{"compound": "orthorhombic yttrium fluoride", "space_group": "Pnma, orthorhombic", "system": "interstitial tantalum diffusion, q=+2, unpaired electrons: 1", "method": "HSE06", "migration barrier height along [0 1 0] [eV]": 1.48}
{"compound": "4H-silicon carbide", "space_group": "P6₃mc, hexagonal", "system": "interstitial antimony diffusion, q=+3", "method": "r2SCAN", "(0 0 1) in-plane migration barrier [eV]": 3.79, "upper bound for the barrier height of long-range 3-D migration [eV]": 4.04}
{"compound": "monoclinic hafnium oxide", "system": "oxygen diffusion via vacancies, q=+2", "method": "RPA+ on HSE06's orbitals", "remark": "not checked against measurements", "migration energy for a next-nearest-neighbour jump of 2.57 Å [eV]": 1.03}
{"compound": "CdTe", "system": "Zn migration by the interstitial mechanism, zinc-blende, charge +2", "method": "r2SCAN", "remark": "this method missed its lab check", "three-dimensional diffusion barrier [eV]": 0.73}
{"compound": "rutile germanium dioxide", "system": "interstitial nitrogen diffusion, q=-1", "method": "CCSD(T) embedded in RPA+", "remark": "this method missed its lab check", "three-dimensional diffusion barrier [eV]": 2.19}
{"compound": "zincblende magnesium telluride", "system": "magnesium diffusion via vacancies, ion charge: 2, path: the easiest", "method": "HSE06 on a learned potential's paths", "barrier height for migration [eV]": 0.75}
{"compound": "indium phosphide (InP)", "system": "vacancy-mediated selenium diffusion on the phosphorus sublattice, q=0", "method": "RPA+ on r²SCAN's orbitals", "remark": "r2SCAN's gap at that k-point is only 0.40 eV in one structure, and the RPA is unsure at small gaps; this method missed its lab check", "three-dimensional diffusion barrier [eV]": 2.23}
{"compound": "rutile titanium dioxide", "space_group": "P4₂/mnm, tetragonal", "system": "vacancy-mediated germanium diffusion on the titanium sublattice, q=-4", "method": "r2SCAN", "migration barrier height along [0 0 1] [eV]": 1.68, "highest transition state energy for dopant hopping [eV]": 1.63, "upper bound for the barrier height of long-range 3-D migration [eV]": 2.33}
{"compound": "ThO2", "system": "Th migration by the vacancy mechanism, fluorite-type, charge -4", "method": "CCSD(T) embedded in RPA+", "remark": "not checked against measurements", "activation energy for one nearest-neighbor hop (3.96 Å) [eV]": 5.84}
{"compound": "garnet YAG", "space_group": "Ia-3d, cubic", "system": "interstitial chromium diffusion, q=+3, unpaired electrons: 3", "method": "r2SCAN", "three-dimensional migration energy [eV]": 1.42}
{"compound": "BN", "system": "P migration by the vacancy mechanism, hexagonal, on N's site, paired with a vacancy of N, charge +1", "method": "r2SCAN", "remark": "this method missed its lab check", "activation energy for migration in the (0 0 1) plane [eV]": 5.20}
{"compound": "C", "system": "He migration by the interstitial mechanism, diamond-cubic, charge 0", "method": "CCSD(T) embedded in RPA+", "three-dimensional diffusion barrier [eV]": 2.30}
{"compound": "corundum alumina", "space_group": "R-3c, rhombohedral", "system": "interstitial lanthanum diffusion, q=+3", "method": "HSE06", "remark": "r2SCAN's barrier changed by -0.49 eV from the smaller supercell to the larger, so it may not be converged in the cell's size; In r2SCAN a form with the displaced host atom further from the guest, or the host further rearranged, lies up to 0.6 eV below the lowest compact form", "three-dimensional migration energy [eV]": 4.25}
{"compound": "rhombohedral lithium tantalate", "space_group": "R3c, rhombohedral", "system": "interstitial arsenic diffusion, q=+3", "method": "r2SCAN", "three-dimensional migration energy [eV]": 2.96}
{"compound": "SiGe", "space_group": "F-43m", "system": "Zr migration by the interstitial mechanism, ordered zinc-blende, charge 0, unpaired electrons: 2", "method": "r2SCAN", "three-dimensional migration energy [eV]": 2.09}
{"compound": "Sr₃Al₂As₄", "space_group": "C2/c, monoclinic", "system": "arsenic diffusion via vacancies, ion charge: -3, path: the easiest", "method": "HSE06 on a learned potential's paths", "barrier height for migration [eV]": 0.90}
{"compound": "β-silicon nitride", "space_group": "P6₃/m, hexagonal", "system": "interstitial tin diffusion, q=+2", "method": "r2SCAN", "migration barrier height along [0 0 1] [eV]": 0.08}
{"compound": "bixbyite yttrium oxide", "space_group": "Ia-3, cubic", "system": "interstitial tin diffusion, q=+4", "method": "HSE06", "three-dimensional migration energy [eV]": 1.77}
{"compound": "orthorhombic lanthanum scandate", "space_group": "Pnma, orthorhombic", "system": "lanthanum diffusion via vacancies, ion charge: 3, path: the easiest", "method": "r²SCAN on a learned potential's paths", "barrier height for migration [eV]": 3.32}
{"compound": "bixbyite indium oxide", "space_group": "Ia-3, cubic", "system": "vacancy-mediated zinc diffusion on the indium sublattice, q=-4", "method": "r2SCAN", "remark": "The guest and the vacancy have formal charges of one sign, so they may repel, and be kept together only by the definition", "three-dimensional migration energy [eV]": 1.98, "highest transition state energy for dopant hopping [eV]": 1.44}
{"compound": "rutile tin dioxide", "space_group": "P4₂/mnm, tetragonal", "system": "vacancy-mediated tungsten diffusion on the tin sublattice, q=-2", "method": "HSE06", "migration barrier height along [0 0 1] [eV]": 3.98, "highest transition state energy for dopant hopping [eV]": 3.56}
{"compound": "SrCuO2", "space_group": "Cmcm", "system": "Sr migration by the vacancy mechanism, charge: 2, path: the easiest", "method": "r²SCAN on a learned potential's paths", "barrier height for migration [eV]": 1.43}
{"compound": "La2O3", "space_group": "P-3m1", "system": "Sn migration by the interstitial mechanism, hexagonal, charge 0", "method": "r2SCAN", "(0 0 1) in-plane migration barrier [eV]": 0.61, "upper bound for the barrier height of long-range 3-D migration [eV]": 1.79}
{"compound": "sodium chloride (NaCl)", "system": "chlorine diffusion via vacancies, q=+1", "method": "RPA+ on r²SCAN's orbitals", "activation energy for one nearest-neighbor hop (3.97 Å) [eV]": 0.81}
{"compound": "BaRh2B2", "space_group": "I4/mmm", "system": "B migration by the vacancy mechanism, path: the easiest", "method": "r²SCAN on a learned potential's paths", "barrier height for migration [eV]": 3.39}
{"compound": "Nb₂RuB₂", "space_group": "P4/mnc, tetragonal", "system": "boron diffusion via vacancies, path: the easiest", "method": "r²SCAN on a learned potential's paths", "barrier height for migration [eV]": 4.07}
{"compound": "zinc oxide (ZnO)", "system": "vacancy-mediated beryllium diffusion on the zinc sublattice, q=-2", "method": "r2SCAN", "three-dimensional migration energy [eV]": 1.64, "highest transition state energy for dopant hopping [eV]": 1.64}
{"compound": "gallium phosphide (GaP)", "system": "interstitial ruthenium diffusion, q=0, unpaired electrons: 2", "method": "r2SCAN", "three-dimensional migration energy [eV]": 0.85}
{"compound": "zinc selenide (ZnSe)", "system": "interstitial molybdenum diffusion, q=+3, unpaired electrons: 3", "method": "RPA+ on HSE06's orbitals", "remark": "this method missed its lab check", "three-dimensional diffusion barrier [eV]": 1.58}
{"compound": "magnesium oxide (MgO)", "system": "interstitial boron diffusion, q=-1, unpaired electrons: 2", "method": "HSE06", "remark": "this method missed its lab check", "three-dimensional diffusion barrier [eV]": 3.11}
{"compound": "In6WO12", "space_group": "R-3", "system": "O migration by the vacancy mechanism, charge: -2, path: the easiest", "method": "r²SCAN on a learned potential's paths", "barrier height for migration [eV]": 0.98}
{"compound": "bulk 2H-tungsten diselenide", "system": "interstitial lithium diffusion, q=+1", "method": "r2SCAN", "remark": "this method missed its lab check", "activation energy for migration in the (0 0 1) plane [eV]": 0.52}